Calculated properties

compound  case  method  remark  HOMO level of the slab before the etch step (E<sub>vac</sub> = 0) [eV]  pre-reaction lowest unoccupied energy level of the slab with respect to vacuum [eV]  position of the slab's highest occupied electronic level after the step and loss of any gaseous product (vacuum level set to zero) [eV]  E<sub>LUMO</sub> − E<sub>vac</sub> of the slab (after the step, any gaseous product desorbed) [eV]
a-SiO<sub>2</sub> (4.1 F/nm²)  etch step (*O)SiF3 + NF3(g) → *ONF2 + SiF4(g) (NF3 breaking the last Si-O back bond; once the site has reacted with 2 HF), at the Si that starts bonded to F at 1.56, F at 1.57, F at 1.57 and O at 1.60 Å, whose 1.60 Å bond breaks, 1.45 nm² cell  r²SCAN+rVV10  one edge is a state of the slab's back; one patch of a glass that a learned potential made; one site of one small amorphous model; the surface is metastable, as it has a lower form  -8.70  -2.14  -8.80  -2.74